DFT results

tetragonal BaO2 (space group #139), shear strain of +1.8% between the [001] and [100] directions by DFT-PBE → hole eff. mass (directional harmonic avg.) 2.912 m0, strain energy E_s 0.462 meV/atom, shear stress component 0.521 GPa
Mg2CdSn5O8 (space group Pm) by DFT-r2SCAN (remark: doubtful: the gap is so narrow that the bands may be inverted) → hole eff. mass (directional harmonic avg.) 1.571 m0
baddeleyite-type TaNO, uniaxial strain ε = +1% along [100] by DFT-PBE (remark: doubtful) → hole eff. mass (directional harmonic avg.) 1.173 m0
orthorhombic ordered Sn0.2Si0.8C (space group #44), biaxially strained by -0.5% in the (001) plane by GFN1-xTB (tight binding) (remark: doubtful) → hole eff. mass (directional harmonic avg.) 0.842 m0
monoclinic MgSnGe2N4 (space group #8), P = 20 GPa by DFT (LDA) (remark: doubtful) → hole eff. mass (directional harmonic avg.) 0.684 m0
BaPb2As2O8 (space group P1) by DFT-PBEsol → hole eff. mass (directional harmonic avg.) 1.612 m0
orthorhombic ordered CsCaCl1.5Br1.5 (space group #25) by DFT-PBEsol (remark: doubtful) → hole eff. mass (directional harmonic avg.) 1.335 m0
hexagonal CaHgSnSe3 (space group #174) by DFT-PBE → hole eff. mass (directional harmonic avg.) 0.754 m0
monoclinic ordered LiIn0.5Ga0.5O2 (space group #12) by vdW-DF (remark: doubtful) → hole eff. mass (directional harmonic avg.) 1.335 m0
rutile TiO2 (space group P42/mnm), -3% biaxial strain in the (001) plane by DFT-r2SCAN → hole eff. mass (directional harmonic avg.) 1.726 m0, strain energy E_s 24.70 meV/atom, direction-averaged in-plane stress σ_ip (positive for tension) -12.70 GPa [lab value: unstrained TiO2 (anatase, I41/amd): hole mass 0.8 m_e (298 K)]
BiGaO3 (space group I4/mcm), on the lattice of LuGaO3 by DFT-PBE (remark: doubtful) → hole eff. mass (directional harmonic avg.) 1.721 m0
orthorhombic Sn2ZrSiO6 (space group #38), at the lattice parameters of Ge2ZrSiO6 by DFT-r2SCAN → hole eff. mass (directional harmonic avg.) 0.464 m0
trigonal ordered Si0.5Ge0.5 (space group #164), uniaxial strain ε = -1.5% along [0001] by DFT (LDA) → hole eff. mass (directional harmonic avg.) 0.195 m0, strain energy E_s 2.666 meV/atom, σ (uniaxial, tension positive) -2.819 GPa
GeSn2N4 (space group P21/m), +1.5% uniaxial strain along [001] by DFT-PBEsol (remark: doubtful) → hole eff. mass (directional harmonic avg.) 3.902 m0
orthorhombic ordered Na2AuSb0.5As0.5 (space group #38), biaxially strained by +0.75% in the (100) plane by DFT-PBEsol → hole eff. mass (directional harmonic avg.) 0.287 m0
tetragonal RbH8InN4 (space group #85), biaxially strained by +0.75% in the (001) plane by DFT-PBEsol → hole eff. mass (directional harmonic avg.) 2.992 m0, strain energy E_s -0.091 meV/atom, direction-averaged in-plane stress σ_ip (positive for tension) 0.024 GPa